(100) MnP-type nickel monosilicide surface, 10.3-Å-thick slab
functional: GGA-PBE
remark: doubtful: it includes the strain energy of another functional's geometry
E_surf: 2.14 J/m^2

(100) SrSnP surface (P4/nmm), 6.5-Å-thick slab
functional: GGA-PBEsol
average nearest-neighbor distance ⟨d_NN⟩: 2.620 Å
slab thickness d between the centres of the outermost atoms: 4.295 Å
min. internuclear distance: 2.417 Å